Crystal; Symmetry; Case; Functional; Remark; Result
initially adsorbate-free monoclinic HfO2(-111) after uptake of 5.3 HBr per nm²; -; 1.31 nm² cell; HSE06//r2SCAN+rVV10; a rebuilt layer, which a real surface needn't reach; modification-induced vacuum level shift, measured against the potential deep inside the slab 0.97 eV
monoclinic (P21/c) HfO2 with Ba on 3.12% of the cation sites and Nb on 6.25% of the cation sites; -; stress-free, one quasi-random Hf29Nb2BaO64 cell; DFT (PBEsol); not checked against measurements; energy relative to the polar orthorhombic Pca2_1 phase -50.9 meV per formula unit
BiSbTe3; P2/m, no. 10; Nb_Bi, an ordered alloy; hybrid DFT (HSE06); -; "shortest Nb–Te bond length, q = -1 2.86 Å; niobium displacement from the lattice site in the -1 charge state 0.20 Å"
the reaction Hf(CH3O)(MeCp)2(CH3)* + H* → Hf(MeCp)2(CH3)* + CH3OH* on Hf/N-terminated HfN(100); -; -; harmonic transition-state theory on rev-vdW-DF2; "this method missed its lab check on barriers; the barrier may be far too high, as the path may not begin at the reactant's lowest pose"; "base-10 logarithm of the per-site forward rate constant in s⁻¹ at 200 °C and unit coverages -16.5; base-10 logarithm of the per-site forward rate constant in s⁻¹ at 300 °C and unit coverages -11.5; base-10 logarithm of the per-site forward rate constant in s⁻¹ at 400 °C and unit coverages -8.0; log10 of the reverse rate constant in s⁻¹ at 300 °C, per site at unit coverages 4.4"
amorphous indium zinc oxide with an atomic In:Zn ratio of 1:1; -; "Zn atom (bonded to 4 O; 3.83 Å from the defect) at interstitial H (charge -1; as a hydroxyl; nearest metals Zn at 2.6 Å, Zn at 2.6 Å, In at 2.7 Å, In at 2.7 Å and Zn at 3.0 Å)"; DFT (r2SCAN); "not checked against measurements; a learned potential made the glass; it may ionize in a larger cell; metals trap two of the electrons, and in HSE06 such forms are almost never as stable as charge +1; includes a lasting rearrangement of the glass; without the cell's charged background, about 0.2 eV higher per unit of positive charge; with the core hole its sign may differ"; "initial-state chemical shift of the Zn 1s binding energy from its mean in the defect-free film -0.05 eV; initial-state Zn 1s core-level binding energy shift relative to the same atom in the defect-free structure 0.01 eV"
SiH2I2* dissociation to SiHI2* + H* on the (100) face of Ni-terminated δ-Ni2Si, axes chosen so that b < a < c, carrying 13.4 Si per nm²; -; 1.05 nm² cell; rev-vdW-DF2; "not checked against measurements; the surface itself rearranges"; energy of reaction with all species adsorbed separately -1.43 eV
bare Rh(111); -; ordered monolayer of the thiol C11H24S (R-SH → RS* + ½ H2, R = undecyl), 5.36 molecules per nm², 1 per cell; r2SCAN+rVV10 on rev-vdW-DF2 geometries; not checked against measurements; "monolayer formation energy per molecule from the uncoated substrate and the vapor (negative values favorable) -2.83 eV; work function of the bare surface 5.25 eV"
AlI2* + CuCl* → AlClI2* + Cu* reaction on the θ phase of CuAl2, (101) surface, Al/Cu-terminated; -; -; rev-vdW-DF2; "this method missed its lab check; the saddle is only one stage's, and another may be higher; DFT didn't follow the whole path"; barrier height from the separately adsorbed reactants 0.03 eV
two-layer ZrSSe on ZrS2 heterostructure in the AbC BaC stacking, with S-Zr-Se sequence from the bottom in the top layer; -; sites lettered from the bottom, anions in capitals, strained to a common lattice; HSE06 on r2SCAN+rVV10 geometries; not checked against measurements; "energy of the valence band top at the Gamma point measured from the vacuum level above -6.413 eV; layer 1 contribution to the VBM (layers counted from the bottom) 0.00 %; layer 2 contribution to the VBM (layers counted from the bottom) 100 %; CBM energy at the M point referenced to the top-surface vacuum level -5.108 eV; share of the CBM partial charge density in layer 1 from the bottom 94 %; share of the CBM partial charge density in layer 2 from the bottom 6 %"
4H-SiC; P63mc, no. 186; (Si_C–Mg_Si) defect complex, on the hexagonal site of Si and the quasi-cubic site of C, net spin 1 μB at charge +1 and 0 μB at charge 0, in a metastable form at charge 0; HISS; "it has rearranged away from the named sites; one charge is never the lowest (negative U)"; "generalized coordinate change ΔQ, charge states +1/0 3.68 amu^½ Å; peak atomic displacement for the +1/0 charge-state pair 0.51 Å"
ZrSiO4; I41/amd, no. 141; (V_O–V_O) defect complex, charge -3, spin 1/2, about C1 symmetry, nucleus: Si with 4 O at 1.59 to 1.64 Å, 3.21 Å from the atom with the most spin; PBEsol on HSE06 geometries; -; net unpaired spin inside the atomic Voronoi polyhedron 0.006 electrons
aqueous [Ce(C2H3O2)2(H2O)6]²⁺; -; "bicapped square antiprismatic, singlet, ligand bound by 4 carboxyl O; ligand, in any protonation state: acetate"; ωB97M-V/SMD//B3LYP-D4 with no outer waters; -; "IAO-derived charge on the cerium atom 1.40 e; mean intrinsic atomic orbital charge per acetate ligand -0.35 e; mean IAO partial charge on the H₂O ligands 0.22 e; q_IAO(most positive H) 0.437 e"
amorphous gallium zinc oxide with an atomic Ga:Zn ratio of 2:1; -; "Zn atom (bonded to 5 O; to 6 O without the defect; 3.51 Å from the defect) at an O vacancy holding one H (charge -1; as H on metal; the missing O was bonded to 3 Ga; nearest metals Ga at 1.7 Å, Ga at 1.8 Å, Ga at 2.2 Å, Zn at 2.9 Å and Ga at 3.1 Å)"; DFT (r2SCAN); "not checked against measurements; a learned potential made the glass; metals trap two of the electrons; without the cell's charged background, about 0.2 eV higher per unit of positive charge; with the core hole its sign may differ"; "initial-state chemical shift of the Zn 1s binding energy from its mean in the defect-free film -0.06 eV; initial-state Zn 1s core-level binding energy shift relative to the same atom in the defect-free structure -0.08 eV"
HfZrO4; Pc, no. 7; (Y_Zr–F_O) defect complex, polar orthorhombic phase, Hf and Zr in alternate (001) planes, charge 0, on the O site with 2 Zr at 2.04 to 2.16 Å and 1 Hf at 2.13 Å, atom: Hf with 6 O at 2.03 to 2.25 Å and 1 F at 2.17 Å, 2.2 Å from the defect; PBEsol ΔSCF on r2SCAN geometries; "such values missed their lab check, which had only other elements; the frozen core may make Hf's shifts 10 to 20% too large"; Hf 4f core-level shift relative to the perfect crystal 0.17 eV
gas-phase formation of GeH(CH3)3 and AlH(CH3)2 from GeH2(CH3)2 and Al(CH3)3 via ligand exchange; -; -; ωB97M-V//ωB97X-D3(BJ); not checked against measurements; activation enthalpy ΔH‡ at 298 K for the singlet pathway from isolated reactants 94.1 kJ/mol
freestanding ZrO2 membrane with (001) faces and 6 cation layers, derived from the monoclinic P21/c polymorph; -; 2×1 cell, bare, doped with 2 In for Zr and 1 O vacancy per 54 Å² cell, dopants in the second cation layer; r2SCAN on r2SCAN+rVV10 geometries; "the same calculation in r2SCAN+rVV10 missed its lab check; the doped film is only metastable with the dopants in the middle"; In segregation energy relative to the film center, negative when favorable -0.325 eV per In
free-standing TiO2 in the rutile structure (P42/mnm, (110) slab, thickness = 6 cation layers); -; 2×1 cell, bare, doped with 1 Al for Ti and 1 F for O per 38 Å² cell, dopants in the second cation layer; r2SCAN+rVV10; not checked against measurements; "solution energy (taking up corundum and HF and giving off rutile TiO2 and H2O) -0.681 eV per Al; change in vacuum-level offset upon doping (face nearer the dopants minus far face) -0.09 eV"
vacant O site near the boundary between non-crystalline HfO2 and non-crystalline InGaZn4O7; -; 0.6 Å into the amorphous InGaZn4O7 from interface 1; TASK; "one site in one model; the glass itself may hold the carrier; the defect moves or rebonds away from this site; a lower state of another sort isn't counted; a lower structure may be missing; the same calculation in HSE06 missed its lab check"; (+2/0) charge transition level above the VBM of amorphous InGaZn4O7 2.10 eV
aqueous-phase acidic Si–Cl hydrolysis with H3O⁺ in a Si(SiH3)3–Cl cluster representing silicon after halogen etching; -; 4 further explicit waters, etchant at 1 mol/L, associative path; ωB97M-V/SMD//B3LYP-D4; "this method missed its lab check; the change with temperature is unreliable; probably too high, as the hydronium must stay beside the bond"; "free energy of activation ΔG_act (80 °C, max. rise from reactants or any prior minimum) 62.5 kJ/mol; log10 of the reaction rate per bond in 1/s from the Eyring equation at 80 °C with 1 M etchant 3.6; free energy of activation ΔG_act (160 °C, max. rise from reactants or any prior minimum) 79.3 kJ/mol; log10 of the reaction rate per bond in 1/s from the Eyring equation at 160 °C with 1 M etchant 3.4"
Ag diffusion along the coincidence interface of Cu(111) with Ta-terminated trigonal Ta2N(0001); -; matched at 13:9 surface cells, rotated by 13.9°, Ta2N strained by -1.2% and -1.2%; DFT (r2SCAN); "this method missed its lab check; an idealized interface"; segregation energy relative to the most stable site in bulk Cu (negative = favourable) -0.16 eV
perovskite SrHfO3 with 1 Sc for Hf and 1 interstitial H in 8 formula units; -; lowest arrangement found, stress-free, space group P1, pseudocubic axes a ≤ b ≤ c; DFT-LDA; the same calculation in r2SCAN+rVV10 missed its lab check; c-axis soft-mode frequency 212 cm-1
near-interface N vacancy complexed with 2 F atoms at Si2N2O/Si(001); -; 0.2 Å into the Si from interface 1; DFT (r2SCAN); "one site in one model; not checked against measurements"; "binding energy of 2 F relative to free atoms (positive = bound), in charge state -1 before and after 9.74 eV; energy to remove 2 F atoms to the free-atom limit, Fermi level at the Si midgap 10.88 eV; E_bind (positive = bound) referenced to 2 F atoms in vacuum, EF = EC of Si 10.27 eV"
gas-phase formation of TiH3F and SiH3F from TiH2F2 and SiH4 via ligand exchange; -; -; ωB97X-D3(BJ); -; "molar activation entropy from infinitely separated reactants along the singlet reaction path at 1 bar and 298 K -132.5 J/(mol K); zero-point energy correction to the activation enthalpy from separated reactants (singlet pathway) 6.7 kJ/mol"
As dangling bond (backed by two Ga and one As) with added F near the interface of Al2O3 on As-terminated GaAs(001); -; 1.2 Å into the GaAs from interface 2, the lower As-terminated (001) face of GaAs against Al2O3; hybrid DFT (HSE06); "one site in one model; the site was built around H, so may be tight; a lower structure may be missing; the passivant doesn't stay bonded at the defect; the defect moves or rebonds away from this site; not checked against measurements"; "E_bind of F (isolated-atom reference, positive = stable against loss of the atom), same charge -1 with and without the atom 3.43 eV; energy gain upon attaching an isolated fluorine atom with the electron chemical potential at the VBM of GaAs 4.08 eV"